DFT results

## monoclinic HfO2 [P21/c], Ti on Hf's site, charge -1, spin 1/2, about C1 symmetry, nucleus: Hf with 7 O at 2.04 to 2.29 Å, 3.22 Å from the atom with the most spin
HSE results
remark: hardly checked against measurements for such a metal; the isotropic part lacks core polarization
¹⁷⁷Hf principal hyperfine coupling constant (smallest in magnitude): 3.75 MHz
intermediate-magnitude principal value of the ¹⁷⁷Hf hyperfine tensor: 4.02 MHz
¹⁷⁷Hf HFC principal value Aii (greatest in magnitude): 4.43 MHz